Relaxed structures from a DFT study of MgCp2 adsorbed on Si(100)-(2×1), with one OH and one H on each dimer, and every OH on the same side of the row

They can include metastable forms and reference structures, such as a clean host or a free molecule. Learned potentials proposed many of the starting structures, and made any amorphous part.

A slab (C10H34MgO4Si56), relaxed in r2SCAN+rVV10 with the first 32 atoms held:
105
Lattice="10.8715 0 0 0 10.8715 0 0 0 32" pbc="T T F"
H 0.806 0.806 5.006
H 6.239 0.804 5
H 1.912 1.912 5.006
H 7.35 1.914 5
H 3.524 3.524 5.006
H 8.957 3.522 5
H 4.63 4.63 5.006
H 10.068 4.632 5
H 0.804 6.239 5
H 6.242 6.242 5.006
H 7.348 7.348 5.006
H 1.914 7.35 5
H 3.522 8.957 5
H 8.959 8.959 5.006
H 4.632 10.068 5
H 10.066 10.066 5.006
Si 0 0 5.928
Si 5.436 0 5.928
Si 2.718 2.718 5.928
Si 8.154 2.718 5.928
Si 0 5.436 5.928
Si 5.436 5.436 5.928
Si 2.718 8.154 5.928
Si 8.154 8.154 5.928
Si 4.077 1.359 7.287
Si 9.513 1.359 7.287
Si 1.359 4.077 7.287
Si 6.795 4.077 7.287
Si 4.077 6.795 7.287
Si 9.513 6.795 7.287
Si 1.359 9.513 7.287
Si 6.795 9.513 7.287
Si 8.133 0.025 8.65
Si 5.469 2.7 8.642
Si 10.848 2.738 8.645
Si 8.176 5.397 8.636
Si 2.695 5.464 8.646
Si 0.024 8.15 8.648
Si 5.41 8.176 8.642
Si 2.724 10.847 8.643
Si 1.333 1.341 9.932
Si 4.089 4.084 9.913
Si 6.79 6.775 9.898
Si 9.528 9.539 9.942
Si 6.805 1.369 10.089
Si 9.507 4.065 10.084
Si 1.363 6.815 10.08
Si 4.061 9.512 10.072
Si 2.756 2.672 11.191
Si 8.192 8.101 11.183
Si 10.843 0.038 11.331
Si 5.434 5.444 11.253
Si 0.001 5.441 11.447
Si 5.427 10.868 11.448
Si 8.171 2.708 11.52
Si 2.71 8.175 11.503
Si 1.456 3.986 12.602
Si 6.868 9.39 12.585
Si 4.012 1.413 12.73
Si 6.734 4.156 12.724
Si 9.457 6.852 12.726
Si 4.149 6.747 12.755
Si 1.282 9.606 12.778
Si 9.55 1.309 12.898
Si 4.946 3.214 13.919
Si 3.216 4.892 13.866
Si 7.654 5.945 13.938
Si 5.966 7.685 13.935
Si 2.212 0.539 13.99
Si 0.553 2.325 13.997
Si 10.351 8.653 13.957
Si 8.545 10.267 13.953
H 8.212 2.425 15.248
H 5.274 2.867 15.334
H 8.028 5.565 15.335
H 2.605 0.183 15.386
O 2.549 5.126 15.381
O 5.576 8.224 15.448
H 10.691 8.279 15.363
O 7.735 10.313 15.401
O 0.385 3.113 15.508
H 1.063 3.814 15.591
H 6.159 8.939 15.749
H 3 5.68 16.025
H 8.077 0.051 16.085
H 10.107 0.758 16.283
C 8.408 2.237 16.296
H 0.451 6.093 16.279
C 9.377 1.336 16.836
C 0.17 5.665 17.229
Mg 10.042 3.529 17.321
H 6.925 3.552 17.303
C 7.722 2.827 17.382
H 8.981 6.454 17.529
H 1.986 4.5 17.844
C 9.805 5.857 17.891
C 0.977 4.83 18.049
C 9.282 1.394 18.247
C 8.26 2.307 18.577
H 9.887 0.832 18.943
C 9.849 5.154 19.116
C 0.233 4.515 19.214
H 7.956 2.578 19.577
H 9.051 5.097 19.84
H 0.573 3.903 20.036
